Calculated properties

We ran OFR2 on TaRh intermetallic (P4/mmm) and found that its density of states within about 0.2 eV of the Fermi energy is 0.738 states/eV per atom and its avg. Fermi velocity v_F is 6.311 10⁵ m/s.

We ran AM05 on zinc nickel gold nitride (ZnNi2AuN) (P4/mmm) and found that its density of states within about 0.2 eV of the Fermi energy is 0.606 states/eV per atom.

We ran rMS-RPBEl on La4Sc intermetallic (R-3m) (at 2 GPa) and found that its density of states within about 0.2 eV of the Fermi energy is 1.542 states/eV per atom.

We ran DFT-PBEsol on MgHg3S2Se2 (R-3m) and found that its density of states within about 0.2 eV of the Fermi energy is 0.408 states/eV per atom.